DFT results

Within r2SCAN ΔSCF on r2SCAN+rVV10 geometries, a surface S atom (bonded to 3 O of the adsorbate; 1.1 Å above the adsorbate-free surface's top heavy atom) beside reacted O3 (split into 3 × O (on S and Zn)) on bare zinc-blende ZnS(110) (adsorbed at a surface density of 0.82 × 10¹⁴ per cm²) (remark: its lab check passed, but had no case like this; other products may be lower) is found to have a S 2p3/2 binding energy (referenced to the vacuum level of the adsorbate-free surface, calibrated to one measured line) of 172.11 eV, a S 2p3/2 chemical shift referenced to the substrate's own S 2p3/2 line of 5.03 eV, an initial-state component of the S 2p3/2 binding energy shift with respect to the substrate line of 3.60 eV and a final-state term of ΔEB(S 2p3/2) relative to the substrate peak of 1.43 eV.